DFT results

[r²SCAN on HSE06 geometries] diamond cubic Si in Fd-3m, interstitial Nb, charge +2, spin 3/2, about Td symmetry, nucleus: Nb with 10 Si at 2.49 to 2.79 Å, part of the defect and with the most spin (remark: not checked against measurements; sensitive to the k-mesh): quadrupole coupling eQVzz/h of ⁹³Nb = 0.00 MHz